DFT results

Task: estimate the PBE+U result for Ni-diopside (CaNiSi2O6) (uniaxial [001] strain of -2%).
Answer: net magnetic moment 0.20 μB/atom

Q: What does PBE+U give for Bi5FeTi3O15 (#8)?
A: The net magnetic moment is 0.21 μB/atom.

Task: estimate the GGA-PBE result for MgCuO3 (#148).
Answer: net magnetic moment 0.20 μB/atom

Q: What does GGA-PBE give for LiNi6Al6 (#191)?
A: The net magnetic moment is 0.00 μB/atom.

Task: estimate the GGA-PBE result for Mn2PCl (#160).
Answer: net magnetic moment 0.00 μB/atom

Task: estimate the PBE+U result for CaNiC2O6 (#148).
Answer: net magnetic moment 0.20 μB/atom

Task: estimate the PW91 result for Fe2RhCo (#65) (ε_biax = +0.5% in the (100) plane).
Answer: net magnetic moment 2.09 μB/atom

Q: What does DFT-LDA give for CaMnBi2 (#129) (ε_biax = +2.4% in the (100) plane)?
A: The net magnetic moment is 0.00 μB/atom.

Q: What does GGA-PBEsol give for Cu3Ni5 (I4/mmm)?
A: The net magnetic moment is 0.23 μB/atom.

Task: estimate the WC result for Sr2RuTaO6 (#123) (ε_biax = +1.6% in the (001) plane).
Answer: net magnetic moment 0.10 μB/atom

Task: estimate the rSCAN result for CrCoF2Cl2 (Cmmm).
Answer: net magnetic moment 0.17 μB/atom

Q: What does GGA-PBEsol give for vanadium nitride (#139) (in the CrN lattice)?
A: The net magnetic moment is 0.00 μB/atom.